Computed values

| compound | space group | functional | remark | result |
|---|---|---|---|---|
| SrMnCr₂O₈ (strontium manganese chromium oxide) | P-3m1 | r2SCAN+U | - | gap slope with pressure -63.1 meV/GPa; theoretical gap slope with log volume 4.14 eV; theoretical least direct gap slope with log volume 4.14 eV; log moment slope with log volume -0.10; hydrostatic bulk modulus 65.6 GPa |
| Fe(N₂H₄)(PO₄) | Pccn | r2SCAN shifted to the HSE06 gap | - | refractive index at 589 nm (along a) 1.79; refractive index at 589 nm (along b) 1.89; refractive index at 589 nm (along c) 1.84 |
| beta-mercurous molybdate | - | r2SCAN+rVV10 | - | hole density of states mass 1.1 m_e; effective density of valence states at 300 K 3e+19 per cm³; distance to the next valence band 0.02 eV |
| Zr3TiZn8 | P3m1 | r²SCAN | - | net magnetic moment 0.39 μB per atom |
| PdRuTe₄ (palladium ruthenium telluride) | P2₁/c | r²SCAN | - | theoretical band gap 0.00 eV |
| AgSbS | Pnma | r2SCAN+rVV10 | - | hole mass (along b) 0.16 m_e; hole mass (along c) 0.59 m_e; hole mass (along a) 1.2 m_e |
| Ca-Pt-In compound CaPt₄In₆ | P-6m2 | r²SCAN | - | mean Bader basin volume (Ca) 15.4 Å³; mean Bader basin volume (Pt) 25.0 Å³; mean Bader basin volume (In) 18.9 Å³ |
| La₄SnBiN (lanthanum tin bismuth nitride) | Cmcm | r2SCAN+rVV10 | - | volume 30.2 Å³ per atom |
| C₉H₉ClO₃ | P2₁ | r2SCAN+rVV10 | - | shear modulus 4.7 GPa; Young's modulus 12.4 GPa; Poisson ratio 0.33; density 1.55 g/cm³; hydrostatic bulk modulus 11.5 GPa; universal anisotropy index 3.9 |
| Nb-Pd-Pt compound Nb₂Pd₆Pt | C2/m | r²SCAN | - | colour CIELAB (L*) 81; colour CIELAB (a*) 0.00; colour CIELAB (b*) 0.00; colour CIELAB (C*) 0.00 |
| Y-Au-Al compound Y₃Au₂Al₇ | Cmmm | r²SCAN | metallic, and in good metals electrons carry most of the heat | bulk over shear modulus 1.54; longitudinal sound speed 5.39 km/s; transverse sound speed 3.18 km/s; mean sound speed 3.52 km/s; Debye temperature 385 K; minimum lattice thermal conductivity 0.88 W/(m K) |
| Sm₂Fe₂O₃Se₂ | I4/mmm | r²SCAN | - | Neel temperature without 4f moments 92 K; mean field temperature without 4f moments 251 K; Curie Weiss temperature without 4f moments -81 K; magnon bandwidth 46 meV; fastest magnon speed 12 km/s |
| CuZrVS₄ (copper zirconium vanadium sulfide) | Imma | r²SCAN | - | nearest neighbours (Cu–S) 2.27 Å; nearest neighbours (V–S) 2.45 Å; nearest neighbours (Zr–S) 2.55 Å |
| RbNaCu2F8 | I-4 | r²SCAN | - | mean electron effective mass 12.00 electron masses |
| Rb2KFeF6 | Fm-3m | r2SCAN+U | - | nearest neighbours (Fe–F) 1.94 Å; nearest neighbours (K–F) 2.50 Å; nearest neighbours (Rb–F) 3.15 Å |
| YAlSi (yttrium aluminum silicide) | I4₁md | r²SCAN | - | reflectance (450 nm) 43 %; reflectance (550 nm) 54 %; reflectance (633 nm) 56 %; reflectance (650 nm) 56 % |
| Cs₄AuHCl₂ | P2/m | r2SCAN+rVV10 | - | electrons per atom (filled shells, Cs 5p) 6.0; band centre from the valence band top (filled shells, Cs 5p) -8.11 eV; electrons per atom (filled shells, Au 5d) 10; band centre from the valence band top (filled shells, Au 5d) -2.07 eV; electrons per atom (filled shells, H 1s) 1.6; band centre from the valence band top (filled shells, H 1s) -0.08 eV |
| P₂Se₇ | P2₁/c | r2SCAN+rVV10 | - | nearest neighbours (P–Se) 2.10 Å; nearest neighbours (Se–Se) 2.33 Å |
| Ta-Mo-Fe compound Ta₆Mo₃Fe | P2₁/m | r²SCAN | - | states at Fermi level with spin-orbit coupling 0.63 per eV per atom |
| magnesium dititanate (MgTi₂O₅) | Cmcm | r²SCAN | - | electron mass (along a) 0.82 m_e; electron mass (along c) 1.2 m_e |
| La₂Pd₃Ge (lanthanum palladium germanide) | Fmmm | r²SCAN | - | mean Bader basin volume (La) 22.0 Å³; mean Bader basin volume (Pd) 23.7 Å³; mean Bader basin volume (Ge) 21.6 Å³ |
| Na3TbMo2O6 | C2/m | r2SCAN+U | - | shear modulus 58.2 GPa; Young's modulus 147 GPa; Poisson ratio 0.26; density 5.75 g/cm³; hydrostatic bulk modulus 100 GPa; universal anisotropy index 0.21 |
| La₂MgGe₂ (lanthanum magnesium germanide) | P4/mbm | r²SCAN | - | bulk modulus 64 GPa |
| C₂₀H₂₂B₂N₂O₁₄ | P-1 | r2SCAN+rVV10 | - | energy above hull 185 meV/atom; cohesive energy 5.10 eV/atom; density 1.70 g/cm³ |
| Na2CeGeSe4 | P2/m | r2SCAN+rVV10 | - | volume 25.0 Å³ per atom |
| ordered BCl₂I | Pm | r2SCAN+rVV10 | - | distance to the next valence band 0.51 eV |
| MoMnRhGe (molybdenum manganese rhodium germanide) | F-43m | r²SCAN | - | interband ε2 (3 eV) 30; interband ε2 (5 eV) 11 |
| C₁₄H₁₄O₄ | P2₁ | r2SCAN+rVV10 | - | nearest neighbours (C–H) 1.08 Å; nearest neighbours (C–O) 1.21 Å; nearest neighbours (C–C) 1.39 Å |
| CuCoPdO₄ (copper cobalt palladium oxide) | Imma | r2SCAN+U | - | field gradient Vzz (Cu) -0.60 ×10²¹ V/m²; field gradient's asymmetry (Cu) 0.17; quadrupole coupling size (Cu) 3.21 MHz; highest NQR line (Cu) 1.61 MHz; field gradient Vzz (Co) 1.70 ×10²¹ V/m²; field gradient's asymmetry (Co) 0.17 |
| Hg₂GePo₄ | I-4 | r2SCAN+rVV10 | - | states at the Fermi level 0.007 per eV per atom |
| Rb₂CaPbF₆ (rubidium calcium lead fluoride) | Fm-3m | r²SCAN | - | energy above hull 37 meV/atom; cohesive energy 4.34 eV/atom; density 4.47 g/cm³; formation energy with spin-orbit coupling -3.139 eV/atom |
| C4H14Br4N2Pd | P21/c | r2SCAN+rVV10 | - | electrons per atom (filled shells, C 2p) 2.9; band centre from the valence band top (filled shells, C 2p) -5.70 eV; electrons per atom (filled shells, Br 4p) 5.5; band centre from the valence band top (filled shells, Br 4p) -2.27 eV |